First-principles data

ZnAu2SnS4 (space group C2/m) by HSE -> calculated band-gap energy 1.1 eV
MgZn3Si3As6Se (space group R3) by r2SCANh -> calculated band-gap energy 2.2 eV
LiGaSi2As4 (space group I-4) by r2SCANh -> calculated band-gap energy 1.6 eV
Ca4Pb3Ti3Ta5O24F3 (space group P1) by HSE -> calculated band-gap energy 3.6 eV
In2HfO5 (space group Pnma) by HSE -> calculated band-gap energy 3.1 eV
CuBe2AlS4 (space group I-4) by DD-r2SCANH with spin-orbit coupling -> calculated band-gap energy 3.9 eV
NbNi2Zn (space group Pmmn) by r²SCAN -> calculated band-gap energy 0.0 eV
RbInIBr (space group Pnma) by HSE06+D3 -> calculated band-gap energy 1.5 eV